Compound & System & Method & Remark & Base-10 logarithm of the relative uptake rate on bare silicon versus SiOCH at 400 °C & Base-10 logarithm of the relative uptake rate on bare silicon versus SiOCH at 500 °C & Base-10 logarithm of the relative uptake rate on bare silicon versus SiOCH at 600 °C \\
\hline
bare Si(100), with buckled dimers (p(2×2)) versus methylated amorphous SiO2 (a model of SiOCH), with 2.8 Si-CH3 and 1.4 OH per nm² & initial uptake of SiHCl3 with no inhibitor, precursor at 10 Pa & transition-state theory on HSE06-D3(BJ)//r2SCAN+rVV10 (no better than guessing on published processes) & r2SCAN+rVV10 missed its lab check on sticking probabilities; first steps on ideal surfaces, not a film's selectivity; one patch of a glass that a learned potential made; the slab may have a lower form; this approach missed its lab check on selectivity; uptake on SiOCH may be too high & 6.2 & 5.5 & 4.8 \\